Ru2Ni3Al5 [Cmmm] / GAM / calculated bandgap: 0.00 eV
KNaZnSe₂, slab model of the (001) surface, around 8 Å in thickness, indices relative to the ordered structure's axes, outermost Se exchanged for S / rMS-RPBEl / calculated bandgap: 2.62 eV
Co₂PtCu₂ (110) surface [Immm, No. 71], slab thickness = 4.2 Å / HSE06 / calculated bandgap: 0.00 eV
Co3CuO [Pm-3m] / LDA+U / calculated bandgap: 0.00 eV
InGa4P5 [R3m], (11-20) surface, 3.9 Å film / HISS / calculated bandgap: 2.83 eV
NiSnBi (112̄0) surface [R3̄m, No. 166], slab thickness = 8.5 Å / HSE12s / calculated bandgap: 0.00 eV
CaAgF4 [I41/a], (101) surface, 9.9 Å film / PBEsol (remark: doubtful: the cells may differ in a second way, such as a distortion that only some of them made, so their differences needn't come from the stated change) / calculated bandgap: 0.00 eV
Cs₂ZnSnTe₄ (100) surface [I4̄2m, No. 121], slab thickness = 9.0 Å / HSE12s+SOC / calculated bandgap: 1.97 eV
Y₃CuO₆ (110) surface [P1̄, No. 2], slab thickness = 8.6 Å / HISS / calculated bandgap: 2.96 eV
Fe₆CoGe [C2/m, No. 12] / PBEsol / calculated bandgap: 0.00 eV
YAuAgIn (110) surface [F4̄3m, No. 216], slab thickness = 7.3 Å / HSE06 / calculated bandgap: 0.00 eV
CaNi₄Sb₂ (100) surface [P4₂/mnm, No. 136], slab thickness = 11.3 Å / r2SCAN / calculated bandgap: 0.00 eV